DFT results

InGaS2 in R3m, sheet, 3 layers
functional: SCAN
reciprocal of the direction-averaged inverse hole effective mass: 4.240 m_0

MnFe in P4/mmm, tetragonal, (110) slab, 5.1 Å film
functional: DFT-PBE
remark: doubtful: it includes the strain energy of another functional's geometry
surface energy per unit area: 3.47 J m-2